Computed values

Calculations on MnTe4 (P4/mcc) with GGA-PBEsol (remark: not the ground state) yield an energy of formation of 0.06 eV/atom.
Calculations on a 2D sheet of MoReSe4 (Cm) (1L) with r²SCAN+D3(BJ) yield a calculated band gap of 0.00 eV.
Calculations on Ag2CuPSe4 (C2) with HSE06 yield a calculated band gap of 1.34 eV.
Calculations on the (110) surface plane of La8Zn (I4/mmm) (22.6 Å thick layer) with HSE06 yield a density of states within about 0.2 eV of the Fermi level of 1.073 states/eV per atom.
Calculations on the (010) surface plane of Mg2AgInSe4 (Cm) (4.3 Å thick layer) with HSE06 yield a surface energy of 0.31 J/m2.
Calculations on the point defect Zn(In) in Ni3InN (Pm-3m) (1 out of 8) with r²SCAN+SOC yield a density of states within about 0.4 eV of the Fermi level of 0.441 states/eV per atom.
Calculations on the (010) surface plane of CaPtGa2 (Cmcm) (5.0 Å thick layer) with GGA-PBEsol yield a work function of 2.98 eV.
Calculations on the point defect Pt(Y)^{×} in Y2PtN2 (I4/mmm) (calculated in a cell of 25 atoms) with r²SCAN yield a mean outward shift of the defect site's first shell of neighbours of -0.066 Å and a largest shift of a host atom of 0.194 Å.
Calculations on the (001) surface of CaGaAl2 (Pnma) (11.3 Å film) with r²SCAN yield a mean distance to the nearest neighbour of 2.685 Å, a distance between the film's outermost nuclei of 9.467 Å and a shortest distance between two atoms of 2.510 Å.
Calculations on the point defect Pb(Ge) in ScGe (Pnma) (with 12.5% lead) with HSE06 yield a density of states within about 0.4 eV of the Fermi level of 0.379 states/eV per atom.
Calculations on the (100) surface of Pd4BiAs3 (Imm2) (9.7 Å film) with rev-vdW-DF2 yield a work function of 4.87 eV.
Calculations on ordered CaRh2In0.5Ga1.5 (P-4m2) with GGA-PBEsol yield a density of states within about 0.4 eV of the Fermi level of 0.407 states/eV per atom.